Computed values

amorphous InGaZnO4 of low density (5.53 g/cm³), O atom (bonded to 1 In and 2 Ga; 3.79 Å from the defect) at an O vacancy holding two H (charge +2; as one H on metal and a hydroxyl; the missing O was bonded to 1 Ga and 2 Zn; nearest metals Ga at 2.1 Å, Zn at 2.2 Å, Zn at 2.5 Å, Zn at 3.3 Å and Ga at 3.9 Å) by r2SCAN meta-GGA (remark: not checked against measurements; a learned potential made the glass; without the cell's charged background, about 0.2 eV higher per unit of positive charge; with the core hole its sign may differ) → initial-state O 1s binding-energy shift (relative to its element's mean in the defect-free film) 0.50 eV, initial-state O 1s binding-energy shift (relative to the same atom without the defect) 0.26 eV
amorphous In-Zn oxide (In:Zn = 1:5), O atom (bonded to 4 Zn; 3.51 Å from the defect) at interstitial H (charge +1; as a hydroxyl; nearest metals Zn at 2.5 Å, Zn at 2.5 Å, Zn at 2.5 Å, Zn at 2.6 Å and Zn at 2.7 Å) by r2SCAN meta-GGA (remark: not checked against measurements; a learned potential made the glass; without the cell's charged background, about 0.2 eV higher per unit of positive charge; with the core hole its sign may differ) → initial-state O 1s binding-energy shift (relative to its element's mean in the defect-free film) 0.09 eV, initial-state O 1s binding-energy shift (relative to the same atom without the defect) 0.03 eV
non-crystalline In–Ga–Zn oxide with [In]:[Ga]:[Zn] = 3:1:2, O atom (neighbours Ga at 1.93 Å (which has 5 O), In at 2.13 Å (6 O), In at 2.16 Å (6 O), Zn at 2.31 Å (5 O)), melt-quench model no. 1, without defects by r2SCAN meta-GGA (remark: not checked against measurements; a learned potential made the glass) → initial-state O 1s binding-energy shift (relative to its element's mean in the defect-free film) -0.04 eV
amorphous Ga-Zn oxide (Ga:Zn = 5:1), O atom (neighbours Ga at 1.84 Å (which has 4 O), Ga at 1.91 Å (3 O), Ga at 1.96 Å (5 O); 3.35 Å from the defect) at an O vacancy holding one H (charge -1; as H on metal; the missing O was bonded to 3 Ga; nearest metals Ga at 1.6 Å, Ga at 1.8 Å, Ga at 2.1 Å, Ga at 3.4 Å and Ga at 3.4 Å) by r2SCAN meta-GGA (remark: not checked against measurements; a learned potential made the glass; metals trap two of the electrons, and in HSE06 such forms are almost never as stable as charge +1; without the cell's charged background, about 0.2 eV higher per unit of positive charge; with the core hole its sign may differ) → initial-state O 1s binding-energy shift (relative to its element's mean in the defect-free film) -0.09 eV, initial-state O 1s binding-energy shift (relative to the same atom without the defect) -0.71 eV
amorphous indium-gallium oxide (2:1 In:Ga), O atom (bonded to 3 In and 1 Ga; 3.01 Å from the defect) at an O vacancy holding two H (charge +2; as one H on metal and a hydroxyl; the missing O was bonded to 3 In and 1 Ga; nearest metals In at 2.1 Å, Ga at 2.1 Å, In at 2.4 Å, In at 2.6 Å and In at 3.3 Å) by r2SCAN meta-GGA (remark: not checked against measurements; a learned potential made the glass; without the cell's charged background, about 0.2 eV higher per unit of positive charge; with the core hole its sign may differ) → initial-state O 1s binding-energy shift (relative to its element's mean in the defect-free film) 0.37 eV, initial-state O 1s binding-energy shift (relative to the same atom without the defect) 0.03 eV
non-crystalline In–Ga–Zn oxide with [In]:[Ga]:[Zn] = 1:3:2, O atom (bonded to 1 In and 2 Ga; 2.65 Å from the defect) at an O vacancy holding two H (charge 0; as two H on metals; the missing O was bonded to 1 In, 1 Ga and 2 Zn; nearest metals Zn at 1.7 Å, Ga at 1.9 Å, Zn at 2.3 Å, In at 2.4 Å and Zn at 3.5 Å) by r2SCAN meta-GGA (remark: not checked against measurements; a learned potential made the glass; with the core hole its sign may differ) → initial-state O 1s binding-energy shift (relative to its element's mean in the defect-free film) -0.02 eV, initial-state O 1s binding-energy shift (relative to the same atom without the defect) -0.09 eV
amorphous In-Ga-Zn oxide (In:Ga:Zn = 2:1:1), O atom (bonded to 3 In; to 3 In and 1 Zn without the defect; 3.32 Å from the defect) at an O vacancy holding one H (charge -1; as H on metal; the missing O was bonded to 3 In and 1 Zn; nearest metals Zn at 1.8 Å, In at 2.2 Å, In at 2.7 Å, In at 2.8 Å and In at 3.4 Å) by r2SCAN meta-GGA (remark: not checked against measurements; a learned potential made the glass; it may ionize in a larger cell; metals trap two of the electrons, and in HSE06 such forms are almost never as stable as charge +1; without the cell's charged background, about 0.2 eV higher per unit of positive charge; with the core hole its sign may differ) → initial-state O 1s binding-energy shift (relative to its element's mean in the defect-free film) -0.30 eV, initial-state O 1s binding-energy shift (relative to the same atom without the defect) -0.41 eV
non-crystalline In–Ga–Zn oxide with [In]:[Ga]:[Zn] = 4:2:3, O atom (neighbours Zn at 1.93 Å (which has 3 O), Zn at 2.02 Å (4 O), In at 2.17 Å (4 O), In at 2.18 Å (5 O); 2.6 Å from the defect) at an O vacancy holding one H (charge +1; as H on metal; the missing O was bonded to 2 In and 1 Zn; nearest metals In at 2.0 Å, Zn at 2.1 Å, In at 2.1 Å, Ga at 3.5 Å and In at 3.5 Å) by r2SCAN meta-GGA (remark: not checked against measurements; a learned potential made the glass; without the cell's charged background, about 0.2 eV higher per unit of positive charge; with the core hole its sign may differ) → initial-state O 1s binding-energy shift (relative to its element's mean in the defect-free film) 0.75 eV, initial-state O 1s binding-energy shift (relative to the same atom without the defect) 0.68 eV
non-crystalline In–Ga–Zn oxide with [In]:[Ga]:[Zn] = 1:2:1, O atom (neighbours Ga at 1.88 Å (which has 4 O), Ga at 1.94 Å (4 O), In at 2.16 Å (5 O), Zn at 2.29 Å (4 O); 2.33 Å from the defect) at an O vacancy (charge +2; the missing O was bonded to 2 Ga and 1 Zn; nearest metals Zn at 2.2 Å, Ga at 2.3 Å, Ga at 2.3 Å, Ga at 3.0 Å and Ga at 3.2 Å) by r2SCAN meta-GGA (remark: not checked against measurements; a learned potential made the glass; without the cell's charged background, about 0.2 eV higher per unit of positive charge; with the core hole its sign may differ) → initial-state O 1s binding-energy shift (relative to its element's mean in the defect-free film) 1.05 eV, initial-state O 1s binding-energy shift (relative to the same atom without the defect) 0.88 eV